DFT-PBE gives rhombohedral ScAlGa₂N₄ in No. 160 a volume of 10 Å³/atom.

DFT-PBE gives tetragonal Er₃SmFe₈As₈ in No. 123 a volume of 16 Å³/atom.

DFT-PBE gives monoclinic Ti₂V₂Si₃Pd in No. 6 a volume of 15 Å³/atom.

PET-OMat-S (machine-learned potential) gives trigonal FePtNi₄ in No. 156 (+0.5% biaxial strain in the (0001) plane) a volume of 12 Å³/atom.

DFT-PBE predicts that trigonal Zn₂STe in No. 156 has a volume of 25 Å³/atom.

PET-OMat-S (machine-learned potential) predicts that orthorhombic NbW in No. 65 (-0.75% uniaxial strain along [010]) has a volume of 17 Å³/atom.

PET-OMat-S (machine-learned potential) predicts that CdZnSeTe in P3m1 (+3% biaxial strain in the (10-10) plane) has a volume of 31 Å³/atom.

DFT-PBEsol predicts that monoclinic HZO in No. 11 has a volume of 11 Å³/atom.

DFT-PBEsol predicts that monoclinic GeSi₃O₈ in No. 12 (+0.75% biaxial strain in the (100) plane) has a volume of 8 Å³/atom.

PET-OMat-S (machine-learned potential) predicts that rhombohedral HgZnS₂ in No. 160 has a volume of 23 Å³/atom.

DFT-PBEsol gives tetragonal Hf₅Co₄Ni in No. 123 (+3% biaxial strain in the (001) plane) a volume of 15 Å³/atom.

SevenNet-l3i5 (machine-learned potential) gives monoclinic CrMnV₂O₇ in No. 5 a volume of 13 Å³/atom.